Simulation summary

With r²SCAN, we obtain for Zr2AuZn6 in P-3m1, no. 164 a perceptual lightness L* of 78, an a* of 3, a CIE b* of 3 and a chroma C* of 4. Calculations on SiTe (silicon monotelluride) in Cm, no. 8 with r2SCAN+rVV10 yield an electron effective mass m* of 0.44 m_0. With r2SCAN+rVV10, we obtain for MgCdSeS in P3m1, no. 156 a number of electrons in occupied 4d states per Cd atom of 10, a Cd 4d-band center vs. VBM (occupied states) of -7.33 eV, a number of electrons in occupied 4p states per Se atom of 5.4, a Se 4p-band center vs. VBM (occupied states) of -1.48 eV, a number of electrons in occupied 3p states per S atom of 5.3 and a S 3p-band center vs. VBM (occupied states) of -1.80 eV. Calculations on ZrRhPdIn in F-43m, no. 216 with r²SCAN (remark: metallic, and in good metals electrons carry most of the heat) yield a K/μ of 4.49, a longitudinal acoustic velocity of 4.66 km/s, a shear sound velocity of 1.93 km/s, a mean sound speed of 2.18 km/s, a Debye temperature (ΘD) of 251 K and a minimum lattice thermal conductivity κ_min of 0.71 W/(m K). Calculations on Sc2Ni2Si3 in Cmcm with r²SCAN yield a distance between the nearest nickel and silicon atoms of 2.29 angstrom and a distance between the nearest scandium and silicon atoms of 2.73 angstrom. With r²SCAN, we obtain for V2Se3 in P-1, no. 2 a magnetic moment of 0.8 μ_B/atom. With r2SCAN + SOC, we obtain for VNi4Al3 in P4/mmm an anisotropy constant K of 0.057 MJ/m³ and a magnetocrystalline anisotropy energy of 0.034 meV per magnetic atom. Calculations on CsK2Yb(PO4)2 in P-3m1, no. 164 with r²SCAN yield a bulk modulus B of 63 GPa.